Formula; Symmetry; System; Method; Remark; Result; experimental value
Ta2CSb; P63/mmc, No. 194; -; optB88-vdW; -; density of states within about 0.2 eV of the Fermi energy 0.496 states/eV per atom; -
InN; R3m, No. 160; -; PET-OMAD-S (machine-learned potential); -; formation enthalpy 0.0 eV atom⁻¹; InN (P63mc): formation enthalpy = -4.8 kcal/mol (298 K)
BeMn3Te4; P3m1, No. 156; -; GGA-PBEsol; "not the ground state; without LO-TO splitting"; ω_max(Γ) 435 1/cm; -
AuCu4In2Sn; Pmm2; -; PET-OMAD-S (machine-learned potential); -; formation enthalpy 0.1 eV atom⁻¹; -
Y3Ru2Zn; P4/mmm, No. 123; -; GGA-PBEsol; -; "frequency of the lowest Γ-point optical mode (negative values denote imaginary frequencies) 68.92 1/cm; phonon-limited in-plane resistivity ρab at 300 K 14.96 micro-ohm cm; e-ph resistivity at 300 K (I ∥ c) 23.57 micro-ohm cm; λ 0.402; average distance an electron travels between collisions at 300 K 7.938 nm"; -
NiSi2; I4/mcm, No. 140; -; MS1; -; density of states within about 0.2 eV of the Fermi energy 0.275 states/eV per atom; -
TiCoSi; P4/nmm, No. 129; -; SevenNet-l3i5 (machine-learned potential); without LO-TO splitting; ω_max(Γ) 394 1/cm; -
SrHfSi2O7; Cmcm; -; r²SCAN; -; conduction-band effective mass 0.46 m_0; -
NbRhSi; F-43m, No. 216; -; GGA-PBEsol; -; "hole effective mass (harmonic mean over directions) 0.389 m_0; isotropic shear modulus μ (Hill approximation) 81.59 GPa; modulus of elasticity (Hill average) 215.9 GPa; C11 283.4 GPa; C12 162.9 GPa"; -
RbY2InS4; P-6m2, No. 187; +2% biaxial (11-20) strain at constant perpendicular cell length; HSE06+BSE; -; "binding energy of the lowest Q = 0 exciton 0.398 eV; excitation energy of the lowest-lying bright excitonic state 2.640 eV; refractive index at λ = 589 nm from the Bethe–Salpeter equation 2.798"; -
antiperovskite Sc3InN; -; -3% uniaxial deformation along [111], cell otherwise fixed; HSE06; without LO-TO splitting; ω_max(Γ) 508 1/cm; -
TiNb2Pt; Ama2, No. 40; -; LDA; -; theoretical band gap 0.0 eV; -